First-principles data

Compound  Symmetry  Functional  Result
Ba-Ir-Cu compound Ba₂IrCu  R3m  HSE06  density of states N(E) averaged over approximately EF ± 0.2 eV 0.343 states/eV per atom; avg. Fermi velocity vF 3.664 10⁵ m/s
V-Co-Zn compound V₃Co₄Zn  R3̄m  PBEsol  density of states N(E) averaged over approximately EF ± 0.2 eV 0.848 states/eV per atom; spin polarization near the Fermi level 65.00 %; arithmetic mean of the Voigt and Reuss shear moduli 85.29 GPa; polycrystalline Young's modulus (Hill) 226.8 GPa; elastic stiffness constant C11 353.4 GPa; elastic stiffness constant C12 163.8 GPa